compound & symmetry & system & functional & result \\
\hline
Li2HgGeO4 & #121 & - & hybrid DFT (HSE06) & calculated smallest direct gap 3.12 eV; calculated density 6.15 g/cm3 \\
Hg$_{4}$Ti$_{6}$Ta$_{4}$O$_{25}$(1 0 0) slab & P2/c, monoclinic & - & r²SCAN+U & ionization potential (IP) 6.5 eV \\
Ag$_{15}$Ge$_{2}$P$_{15}$N$_{32}$ & P1, triclinic & - & r²SCANh & static k value 15 \\
RbRh8Al6Te2 & P4/mmm & - & DFT (r2SCAN) & net magnetization 0.0 μB/atom \\
Li$_{2}$TiS$_{3}$ & C2/m, monoclinic & - & r²SCAN+rVV10 & calculated smallest direct gap 1.12 eV \\
ordered GeSe$_{0.25}$S$_{0.75}$ & P$\bar{1}$, triclinic & - & r²SCAN+rVV10 & calculated density 4.44 g/cm3; formation energy with respect to competing phases 27 meV atom⁻¹; atomisation energy per atom 3.78 eV/atom \\
Cs$_{2}$NiTe$_{2}$(2 0 1) slab & Cmmm, orthorhombic & NM calculation & r²SCAN+rVV10 & surface energy γ 0.3 J/m^2 \\
SnGe4Si3 & P-43m & - & DFT (r2SCAN) & calculated density 4.46 g/cm3; formation energy with respect to competing phases 59 meV atom⁻¹; atomisation energy per atom 4.04 eV/atom \\